Simulation summary

[HSE06] Rb2SBr4 [I4/mmm]: density = 3.164 g/cm³, mean distance to the nearest neighbour = 2.809 Å, lattice constant a = 7.686 Å, lattice constant c = 9.284 Å, mean distance from the S site to its 4 nearest neighbours = 2.501 Å
[r2SCAN] Ge6STe5 [P-3m1]: density = 6.018 g/cm³, mean distance to the nearest neighbour = 2.926 Å, lattice constant a = 4.163 Å, lattice constant c = 20.33 Å, mean distance from the Ge site to its 6 nearest neighbours = 2.942 Å
[r2SCAN] Ca₂Mg₂Ag₃AuZn₂ [No. 5]: density = 6.081 g/cm³, mean distance to the nearest neighbour = 2.799 Å, lattice constant a = 5.846 Å, lattice constant b = 12.51 Å, lattice constant c = 5.831 Å, β of the conventional cell = 92.44 °
[r2SCAN] Rh₂IrSb [No. 139]: density = 14.11 g/cm³, mean distance to the nearest neighbour = 2.771 Å, lattice constant a = 3.985 Å, lattice constant c = 7.701 Å, mean distance from the Ir site to its 12 nearest neighbours = 2.787 Å
[r2SCAN] rock-salt indium arsenide [No. 225], -3% axial strain in the [110] direction: density = 6.948 g/cm³, mean distance to the nearest neighbour = 2.824 Å, shortest distance from As to its first shell of neighbours = 2.824 Å, longest distance from As to its first shell of neighbours = 2.846 Å, mean transverse strain = 0.936 % [lab value: unstrained InAs (F-43m): density = 5.68 g/cm³ (300 K)]
[r2SCAN] BaAl₂As₂ [No. 166]: density = 4.293 g/cm³, mean distance to the nearest neighbour = 2.704 Å, lattice constant a = 4.109 Å, lattice constant c = 27.07 Å, mean distance from the Al site to its 4 nearest neighbours = 2.560 Å
[r2SCAN] AlSb [P42/mnm]: density = 3.974 g/cm³, mean distance to the nearest neighbour = 2.663 Å, lattice constant a = 7.529 Å, lattice constant c = 4.386 Å, mean distance from the Sb site to its 4 nearest neighbours = 2.680 Å [lab value: AlSb (F-43m): density = 4.26 g/cm³ (300 K)]
[PBEsol] CsAuF₅ [No. 12]: density = 5.411 g/cm³, lattice constant b = 4.314 Å, lattice constant c = 6.701 Å
[PBEsol] La₂RuTe [No. 166]: density = 7.308 g/cm³, mean distance to the nearest neighbour = 2.981 Å, lattice constant a = 4.252 Å, lattice constant c = 22.05 Å, mean distance from the Ru site to its 6 nearest neighbours = 2.885 Å
[r2SCAN] La3Fe6SiGe2 [C2/m]: density = 6.617 g/cm³, mean distance to the nearest neighbour = 2.516 Å, lattice constant a = 7.232 Å, lattice constant b = 12.53 Å, lattice constant c = 5.663 Å, β of the conventional cell = 115.2 °
[r2SCAN] Y₄AlGaSi₄ [No. 12]: density = 4.590 g/cm³, mean distance to the nearest neighbour = 2.683 Å, lattice constant a = 7.078 Å, lattice constant b = 8.675 Å, lattice constant c = 7.084 Å, β of the conventional cell = 110.1 °
[r2SCAN] Zr4Co4ZnAg [C2/m]: density = 8.045 g/cm³, mean distance to the nearest neighbour = 2.451 Å, lattice constant a = 8.479 Å, lattice constant b = 5.222 Å, lattice constant c = 8.277 Å, β of the conventional cell = 119.3 °